Computed values

Formula  Symmetry  Theory  Remark  Calculated band gap [eV]
NiAlS2  I-42d  HSE06 hybrid DFT  doubtful  0.38
YSc$_2$In$_3$Te$_6$  C2/m  DFT (PBEsol)  -  0.00